LDA gives CuSbTe2 (space group R3m) a N(E) within ~0.2 eV of E_F of 0.443 states/eV per atom. LDA predicts that Janus PtSSe (remark: doubtful) has a N(E) within ~0.2 eV of E_F of 0.171 states/eV per atom.